DFT results

| Formula | Symmetry | System | Functional | Result |
|---|---|---|---|---|
| MoPd12Sn3 | P4/mmm | Sb substituting for Sn (site 1 of 2), 1 in 6 | MS0 | density of states within about 0.4 eV of the Fermi energy 0.468 states/eV per atom; spin polarization around the Fermi energy 21.29 %; net spin magnetic moment per cell 2.739 μ_B; largest atomic spin magnetic moment 1.128 μ_B |
| rock-salt indium(III) phosphide | No. 225 | point defect S_P, 1 in 16 | AM05 | density of states within about 0.4 eV of the Fermi energy 0.482 states/eV per atom |
| monoclinic BiZnBaSb | No. 12 | point defect C_i^0, 32-atom cell | HSE03 | density of states within about 0.4 eV of the Fermi energy 0.189 states/eV per atom |
| tetragonal AuNi8 | No. 139 | - | PBEsol+SOC | density of states within about 0.4 eV of the Fermi energy 1.535 states/eV per atom; largest atomic spin magnetic moment 0.608 μ_B; largest single-atom μ_orb (magnitude) 0.047 μ_B |